r2SCAN gives the neutral In vacancy ($\mathrm{V_{In}}$) in monoclinic AlIn$_{2}$Sc$_{3}$N$_{6}$ in P2/m (supercell size: 24 atoms) a mean outward shift of the defect site's first shell of neighbours of 0.099 Å and a largest shift of a host atom of 0.134 Å.

HSE06 predicts that tetragonal InZn$_{2}$AgS$_{4}$ in I$\bar{4}$2m has a calculated widest gap near the Fermi level of 2.179 eV and a calculated gap between filled and empty levels of 2.179 eV. As measured, Ag0.5In0.5ZnS2 (alloy) has an optical gap of 1.95 eV (solid solution of ZnS and AgInS2).

HSE06 predicts that tetragonal Nb$_{8}$N in P4$_{2}$/mnm has a density of states within about 0.4 eV of the Fermi level of 0.684 states/eV per atom.

LDA (VWN) gives a Zn substitutional on In ($\mathrm{Zn_{In}}$) (site 1 of 3) in tetragonal In$_{6}$Co in P4/mmm (1 out of 24) a density of states within about 0.4 eV of the Fermi level of 0.590 states/eV per atom.